## trigonal tantalum tungsten nitride (Ta2WN3) (space group P3), under biaxial strain of -3% in the (0001) plane
vdW-DF-cx results
density of states within about 0.4 eV of the Fermi level: 0.400 states/eV per atom

## monoclinic gold gallium selenide (Au2GaSe3) (space group Cc)
HSE results
density of states within about 0.4 eV of the Fermi level: 0.340 states/eV per atom

## rhombohedral Sb8Te3 (space group R-3m)
optPBE-vdW results
density of states within about 0.4 eV of the Fermi level: 0.188 states/eV per atom

## monoclinic intermetallic TaTi3Al8 (space group Cm)
GGA-PBEsol results
density of states within about 0.4 eV of the Fermi level: 0.441 states/eV per atom

## tetragonal silver indium selenide (AgInSe2) (space group P4/mmm)
GGA-PBEsol results
density of states within about 0.4 eV of the Fermi level: 0.389 states/eV per atom
energy relative to the R-3m order: 37.25 meV/atom

## orthorhombic Ag2Ca3Ir2N2Sr (space group Fmmm)
GGA-PBEsol results
density of states within about 0.4 eV of the Fermi level: 0.380 states/eV per atom

## orthorhombic intermetallic MnCr6Al6 (space group Immm)
r²SCAN results
density of states within about 0.4 eV of the Fermi level: 0.647 states/eV per atom
largest spin moment on one atom: 3.844 μB

## orthorhombic intermetallic Pd2In (space group Pnma)
DFT-LDA results
density of states within about 0.4 eV of the Fermi level: 0.404 states/eV per atom